Relaxed structures from a DFT study of these cases:
- a regular Ge-Ge bond with added 2 H near the interface of GeO2 on Ge(001)
- a regular Ge-Ge bond near the interface of GeO2 on Ge(001)

They can include metastable forms and reference structures, such as a clean host or a free molecule. Learned potentials proposed many of the starting structures, and made any amorphous part.

A periodic cell (Ge124H8O63, charge +1, net moment 1 μB), relaxed in HSE06:
195
Lattice="11.3532 0 0 0 11.3532 0 0.4811 -0.3806 28.5721" pbc="T T T"
O 5.04 4.804 0.13
H 4.325 9.306 0.069
O 5.799 0.563 0.557
O 3.161 2.837 0.843
O 8.58 8.247 0.8
H 11.162 5.44 1.051
Ge 7.193 1.368 1.325
Ge 2.026 7.447 1.326
Ge 9.76 9.494 1.301
Ge 1.973 1.664 1.455
Ge 4.283 4.03 1.525
Ge 3.863 9.182 1.505
Ge 10.192 4.372 1.552
Ge 7.462 7.127 1.663
Ge 0.186 8.422 2.665
Ge 3.053 11.193 2.718
Ge 8.607 11.203 2.65
Ge 0.188 2.759 2.768
Ge 5.909 2.789 2.845
Ge 2.954 5.642 2.758
Ge 5.744 8.367 2.861
Ge 8.745 5.609 3.034
Ge 10.079 1.271 4.089
Ge 4.492 1.261 4.172
Ge 1.563 4.208 4.201
Ge 1.525 9.895 4.152
Ge 7.196 9.871 4.174
Ge 7.266 4.175 4.316
Ge 4.409 6.918 4.277
Ge 10.222 7.062 4.271
Ge 3.034 2.74 5.538
Ge 8.725 2.703 5.595
Ge 2.975 8.44 5.566
Ge 8.689 8.474 5.571
Ge 0.122 11.273 5.593
Ge 0.217 5.604 5.684
Ge 5.827 5.558 5.71
Ge 5.867 11.268 5.663
Ge 1.584 1.35 6.967
Ge 10.12 4.154 7.023
Ge 7.287 7.039 7.006
Ge 4.413 9.831 7.012
Ge 10.082 9.862 7.043
Ge 7.307 1.326 7.051
Ge 4.413 4.117 7.064
Ge 1.631 7.028 7.062
Ge 2.992 -0.077 8.388
Ge 0.204 2.758 8.433
Ge 8.694 5.601 8.402
Ge 0.173 8.433 8.434
Ge 5.859 8.433 8.432
Ge 8.697 -0.081 8.486
Ge 5.875 2.732 8.452
Ge 3.032 5.589 8.468
Ge 4.422 1.312 9.822
Ge 7.289 4.198 9.829
Ge 10.111 7 9.839
Ge 1.603 9.858 9.831
Ge 10.15 1.343 9.865
Ge 1.604 4.174 9.879
Ge 4.47 7.005 9.871
Ge 7.262 9.844 9.88
Ge 8.737 2.812 11.227
Ge 3.042 8.46 11.246
Ge 0.21 -0.093 11.27
Ge 5.796 -0.103 11.261
Ge 3.055 2.745 11.262
Ge 5.88 5.576 11.281
Ge 11.525 5.601 11.27
Ge 8.706 8.416 11.269
Ge 7.237 1.405 12.537
Ge 1.615 7.041 12.636
Ge 1.665 1.296 12.675
Ge 4.459 4.164 12.708
Ge 10.138 4.185 12.721
Ge 7.287 6.999 12.69
Ge 10.141 9.842 12.68
Ge 4.409 9.851 12.752
Ge 8.625 -0.014 13.897
Ge 0.279 2.731 14.048
Ge 5.905 2.726 14.102
Ge 3.015 5.621 14.05
Ge 8.709 5.62 14.131
Ge 0.259 8.449 14.125
Ge 5.835 8.388 14.106
Ge 3 -0.092 14.229
Ge 10.116 1.293 15.322
Ge 7.292 9.904 15.347
Ge 1.663 4.168 15.479
Ge 7.298 4.169 15.539
Ge 10.203 6.997 15.518
Ge 4.541 1.286 15.581
Ge 4.325 7.047 15.554
Ge 1.671 9.756 15.752
Ge 9.153 8.942 16.559
Ge 10.914 10.736 16.6
Ge 9.041 2.944 16.753
Ge 3.385 3.044 16.846
Ge 5.661 5.457 16.807
Ge 11.4 5.344 16.86
Ge 5.924 11.125 16.945
O 10.172 4.151 17.333
Ge 2.75 8.055 17.331
O 4.513 4.27 17.489
H 6.772 0.565 17.946
O 6.478 6.37 18.108
H 0.649 5.806 18.173
O 8.468 8.881 18.203
Ge 4.587 9.472 18.211
O 2.705 2.284 18.31
O 10.6 0.164 18.439
H 9.903 0.884 18.433
O 8.758 2.106 18.353
O 2.209 7.452 19.074
O 6.747 3.746 19.439
H 2.655 10.466 19.386
O 3.608 10.733 19.362
O 10.691 7.565 19.456
O 5.511 8.67 19.504
Ge 6.351 7.147 19.663
Ge 9.165 8.385 19.71
O 0.991 9.851 19.67
Ge 8.289 2.984 19.808
Ge 2.594 2.85 19.948
Ge 0.927 8.082 20.027
Ge 10.942 10.811 20.079
O 0.993 3.476 20.15
O 3.809 4.047 20.261
O 9.543 4.079 20.294
O 7.916 7.431 20.425
Ge 5.496 4.297 20.572
O 9.602 9.847 20.607
O 5.62 6.016 20.788
Ge 3.923 0.157 21.004
O 2.795 1.456 21
O 5.569 0.659 21.107
O 11.351 0.788 21.053
O 8.048 1.794 21.062
Ge 11.035 3.948 21.198
O 11.399 5.548 21.694
O 1.023 8.042 21.766
Ge 6.571 1.814 21.997
O 5.894 3.421 22.031
O 3.491 10.167 21.98
O 10.793 2.929 22.586
O 5.604 8.261 22.596
Ge 11.2 1.244 22.748
Ge 0.39 6.801 22.834
Ge 4.418 9.391 23.249
O 9.98 0.225 23.385
O 10.251 7.38 23.541
O 6.923 1.447 23.634
O 3.404 2.864 23.602
O 1.291 1.054 23.692
O 7.599 6.255 23.776
Ge 6.041 7.054 23.82
H 3.933 3.582 23.963
O 4.584 6.059 24.019
O 1.62 6.3 23.959
O 5.065 10.772 24.079
O 3.227 8.578 24.209
Ge 6.568 0.067 24.63
Ge 2.135 2.27 24.629
Ge 9.134 6.595 24.648
Ge 3.131 6.887 24.635
O 7.936 10.344 24.626
Ge 9.511 -0.29 24.998
O 1.033 3.565 24.968
O 10.026 5.165 25.1
O 6.003 8.177 25.169
O 10.512 9.745 25.512
H 9.447 0.86 25.978
O 2.852 1.518 26.02
Ge 11.227 4.288 26.033
O 8.681 7.576 26.023
O 6.398 0.668 26.254
O 3.059 6.62 26.349
Ge 7.052 7.991 26.541
O 1.675 10.252 26.455
O 10.376 2.981 26.824
O 0.506 7.753 26.912
Ge 11.54 9.454 26.878
Ge 2.663 0.168 27.091
O 0.775 5.132 27.269
O 6.365 6.602 27.315
O 4.198 10.764 27.438
Ge 1.712 6.614 27.496
O 6.89 9.464 27.452
Ge 5.93 10.945 27.543
O 8.148 4.38 27.673
Ge 9.356 3.231 28.242
O 10.797 9.919 28.389
O 1.799 0.665 28.515
O 8.587 1.677 28.547
Ge 6.956 5.41 28.459
